RhCl2 adsorbed on Rh(211) by rev-vdW-DF2 => shortest bond from adsorbate Rh to surface Rh 2.55 Å, shortest bond from adsorbate Cl to surface Rh 2.41 Å, longest Rh-Cl bond length within the adsorbate 2.46 Å